## HfRe2S3Se2Te [Cm], -2.4% biaxial strain in the (001) plane
r²SCAN+rVV10 results
harmonic average of the effective mass of holes over crystal directions: 1.529 m₀
elastic strain energy: 15.90 meV atom⁻¹
average in-plane stress (tensile positive): -5.221 GPa

## BaHSeI [P6₃mc, no. 186], fixed BaHSI cell
LAK results
remark: doubtful
harmonic average of the effective mass of holes over crystal directions: 2.056 m₀

## HfBa₂Se₄ [I4/mmm, no. 139]
DFT (PBEsol) results
remark: doubtful
harmonic average of the effective mass of holes over crystal directions: 0.695 m₀

## Pt₃Rb₂S₄ [Fmmm, no. 69], -3% equibiaxial strain in (001)
DFT (PBEsol) results
remark: doubtful
harmonic average of the effective mass of holes over crystal directions: 1.584 m₀

## BaAl4O7 [C2/c]
DFT (PBEsol) results
remark: doubtful
harmonic average of the effective mass of holes over crystal directions: 1.715 m₀

## CrRbTeO₆ [P312, no. 149], pressure: 5 GPa
HSE06 hybrid DFT results
harmonic average of the effective mass of holes over crystal directions: 2.148 m₀
maximum local spin moment: 1.171 μB

## AlAsO₄ (aluminum arsenate) [P1, no. 1]
MGGAC results
remark: doubtful
harmonic average of the effective mass of holes over crystal directions: 7.103 m₀

## GeSb4S7 [P-3m1], +1.5% biaxial strain in the (0001) plane, other dimensions held
HSE06 hybrid DFT results
remark: doubtful
harmonic average of the effective mass of holes over crystal directions: 0.477 m₀

## AgK₂Cs₃Sb₂ [R3̄m, no. 166], -3.6% equibiaxial strain in (101̄0)
HSE06 hybrid DFT results
remark: doubtful
harmonic average of the effective mass of holes over crystal directions: 1.105 m₀

## BaSCl [C2/m, no. 12]
GLLB-SC results
remark: doubtful
harmonic average of the effective mass of holes over crystal directions: 3.585 m₀

## CdZnTe₂ [P4̄m2, no. 115], uniaxial [110] strain of +3%, laterally clamped
DFT-LDA results
harmonic average of the effective mass of holes over crystal directions: 0.127 m₀

## Rb₂SBr₄ [I4/mmm, no. 139], [100]–[001] shear strain: +4.5%
DFT-LDA results
remark: doubtful
harmonic average of the effective mass of holes over crystal directions: 5.947 m₀